Calculated properties

PBE0 gives ordered Hf₀.₂₅Ti₀.₂₅Zr₀.₅O₂ (C222, #21) (remark: doubtful: it includes the strain energy of another functional's geometry) an energy of mixing from HfZrO4 and TiZrO4 in the I-4m2 structure of 3.924 meV/atom.